DFT results

Crystal & Space group & System & Functional & Energy of adsorption of COOH from the Heyd–Scuseria–Ernzerhof (HSE06) functional [eV] & E$_{ads}$(COOH) − E$_{ads}$(HCOO) (HSE06) [eV] & Energy of adsorption of HCOO from the Heyd–Scuseria–Ernzerhof (HSE06) functional [eV] \\
\hline
CaCu5In & R-3m & (0001) surface & the study of adsorption in HSE06 (starting from r²SCAN's structures) & -1.64 & 0.997 & -2.64 \\
triclinic Cu$_{13}$Ge$_{2}$(113) slab & P-1 & - & the study of adsorption in HSE06 (starting from r²SCAN's structures) & -0.13 & 0.935 & -1.07 \\